With HSE06 on r²SCAN+rVV10 geometries, we obtain for a free-standing (010) slab of monoclinic (P21/c) ZrO2 with 6 cation layers (2 N substituted for 3 O, 1× per 27 Å² surface cell on each side) (remark: this method missed its lab check; the k-mesh can miss a band edge) an ionisation energy (from the bulk band edge, mean of both faces) of 8.84 eV.
Calculations on a free-standing (101) film of 8 cation layers cut from polar orthorhombic (Pca21) Hf0.5Zr0.5O2 (polar axis c, Hf and Zr in alternate planes, at -1.5% biaxial strain, with 1 × (OH⁻ added on the positive face and H⁺ added on the negative face) per 36 Å² cell) with r²SCAN+rVV10 (remark: the same calculation in HSE06 missed its lab check; sensitive to the arrangement of H; the k-mesh can miss a band edge) yield an ionisation energy (from the bulk band edge, polarization's positive face) of 6.29 eV and an ionisation energy (from the bulk band edge, polarization's negative face) of 6.26 eV.